Computed values

Calculations on the initial uptake of bis(ethylcyclopentadienyl)ruthenium after the inhibitor N,N-dimethylaniline (100 Pa; a full layer wherever it stays) on bare Ru(0001) vs. methylated a-SiO2 as a SiOCH model (2.8 nm⁻² Si-CH3, 1.4 nm⁻² OH) (precursor at 10 Pa) with transition-state theory on optB88-vdW//r2SCAN+rVV10 (no better than guessing on published processes) (remark: r2SCAN+rVV10 missed its lab check on sticking probabilities; first steps on ideal surfaces, not a film's selectivity; one patch of a glass that a learned potential made; the slab may have a lower form; this approach missed its lab check on selectivity; uptake on Ru(0001) is rough; uptake on SiOCH may be too high) yield a log10 of the uptake rate on Ru(0001) over that on SiOCH (250 °C) of 3.8 and a log10 of the uptake rate on Ru(0001) over that on SiOCH (350 °C) of 2.3.